Computed values

Mg (magnesium metal) [P63/mmc, No. 194], 1/3[-12-10](10-11) slip by RPBE on r2SCAN geometries (remark: not checked against measurements) => γ_usf with in-plane atomic positions held fixed and relaxation along the plane normal 306 mJ/m²
InAs [F-43m], slip by 1/2[1-10] on (111), in the glide set by DFT-r2SCAN (remark: not checked against measurements) => unstable SFE with both in-plane and out-of-plane relaxation 1043 mJ/m², fractional slip displacement at the energy maximum, with lateral as well as normal relaxation 0.25